First-principles data

We ran PBEsol on Sr2H3Br [No. 164] (remark: doubtful: two programs disagree under PBEsol) and found that its optical anisotropy Δn (ne − no) is -0.105.
When CdCaSi2N4 [No. 82] (in the CaZnSi2N4 lattice) is calculated with PBEsol (remark: doubtful), the optical anisotropy Δn (ne − no) is -0.048.
We ran PBEsol on ordered MgTe0.25Se0.75 [No. 221] and found that its optical anisotropy Δn (ne − no) is 0.000.
When Al2GaBN4 [No. 121] is calculated with PBEsol, the optical anisotropy Δn (ne − no) is -0.051.
When VLi2NaO4 [No. 121] is calculated with PBEsol (remark: doubtful: two programs disagree under PBEsol), the optical anisotropy Δn (ne − no) is 0.036.
When InAgRb2Cl6 double perovskite is calculated with LDA, the optical anisotropy Δn (ne − no) is 0.000.
When Ga2CdO4 [No. 111] (-1.2% (001) biaxial strain) is calculated with r2SCAN (remark: doubtful: two programs disagree under PBEsol), the optical anisotropy Δn (ne − no) is 0.001.
When ScKO2 [No. 194] is calculated with PBEsol (remark: doubtful: two programs disagree under PBEsol), the optical anisotropy Δn (ne − no) is -0.177.